Compound & Space group & System & Functional & Remark & Result \\
\hline
Ti2PbSrO6 & I4mm & - & PBE & without LO-TO splitting & ω_max(Γ) 792 cm^-1 \\
AuNiMn2 & P4/mmm & - & PET-OMat-S (machine-learned potential) & - & formation energy -0.03 eV per atom \\
Zn2CaP2 & P-3m1 & -0.75% equibiaxial strain in (11-20) & PBEsol & - & lowest Γ-point phonon frequency excluding acoustic modes (imaginary reported as negative) 93.20 cm^-1 \\
Sn7Si9 & R3m & -1.5% equibiaxial strain in (0001) & LDA & - & strain energy per atom 5.686 meV atom⁻¹; direction-averaged in-plane stress σ_ip (positive for tension) -2.385 GPa \\
MoSeTe & - & two-dimensional (2D) nanosheet, +2.4% in-plane biaxial strain & LDA & without LO-TO splitting & ω_max(Γ) 317 cm^-1 \\
Zn3Mg5O8 & R3m & +0.5% equibiaxial strain in (0001) & rigid-ion Morse (force field) & - & atomic volume 9.5 Å³/atom \\
SnSi5Ge6 & C2 & +3% [010] uniaxial strain & PBE & doubtful: the gap is so narrow that the bands may be inverted & electron band mass 0.13 m_e \\
Co2MnB & Pnma & - & PBEsol & - & atomic volume 9.3 Å³/atom \\
1T-cobalt ditelluride & - & - & rev-vdW-DF2 & - & density of electronic states g(E) within roughly 0.2 eV on either side of the Fermi level 0.500 states/eV per atom; ⟨v_F⟩ 5.727 10⁵ m/s; Drude plasma energy ħω_p averaged over directions 4.570 eV; bare in-plane plasma frequency ω_p,ab 5.055 eV; ħω_p,c 3.398 eV; directionally averaged resistivity–mean free path product 14.65 10⁻¹⁶ Ω m² \\
Al2PAs & P-4m2 & - & PBE0 & - & calculated minimum direct energy gap 2.878 eV \\
Ta4MoC5 & C2/m & - & PET-OMAD-S (machine-learned potential) & - & compression modulus 301 GPa \\
GaIn4NSb4 & Cm & - & r2SCAN & - & atomic volume 28.9 Å³/atom \\
NbTa2Si6 & C222 & - & r2SCAN & - & D(E_F) 0.332 states/eV per atom \\
PbCa3 & Pm-3m & +2% equibiaxial strain in (110) & PBEsol & - & calculated band gap 0.00 eV \\
ThGa2C & R-3m & - & vdW-DF-cx & - & density of electronic states g(E) within roughly 0.4 eV on either side of the Fermi level 0.413 states/eV per atom \\
Ba2ZrTiO6 & P4/mmm & -2% biaxial strain in the (001) plane & PBE & - & atomic volume 13.8 Å³/atom \\
silver sesquioxide & Fdd2 & +2.4% [001] uniaxial strain & HSE06@PBE & - & calculated band gap 1.69 eV \\
AlPtMo6 & Pm-3 & +1.5% [110] uniaxial strain & PET-OMat-S (machine-learned potential) & - & atomic volume 15.6 Å³/atom \\
Ga2AlP3 & Imm2 & - & WC & doubtful: it includes the strain energy of another functional's geometry & total energy minus that of the Cm configuration in which 39% of pairs are unlike 0.934 meV atom⁻¹ \\
TiZr2HfO8 & P-4m2 & external pressure of 4 GPa & PBEsol & - & volume strain ε_V -1.988 % \\
Ge2Si & Imm2 & external pressure of 8 GPa & PBEsol & doubtful & electron band mass 0.25 m_e \\
Na2MgCd & P63/mmc & - & MACE-MPA-0 (machine-learned potential) & - & Hill-averaged shear modulus G_H 9.86 GPa; Young's modulus E in the Hill approximation 25.29 GPa; elastic stiffness c11 34.75 GPa; elastic stiffness c12 16.43 GPa; elastic stiffness c13 10.57 GPa; elastic stiffness c33 31.20 GPa \\
orthorhombic lithium selenoindate & - & - & LDA & - & formation energy -0.87 eV per atom \\
SnGe3S4 & Pm & - & LAK & - & electron band mass 0.27 m_e \\